First-principles data

Cu1 Sb2 Tb1 (space group P4/nmm) was studied in r2SCAN, where its ε″ (interband, 0.5 eV) equals 21, its ε″ (interband, 0.75 eV) equals 19, its ε″ (interband, 1 eV) equals 18, its ε″ (interband, 1.25 eV) equals 15, its ε″ (interband, 1.5 eV) equals 16 and its ε″ (interband, 2 eV) equals 16.